Simulation summary

## Sc8As3Se4 (C2/m)
HSE06 results
E_f: -1.59 eV per atom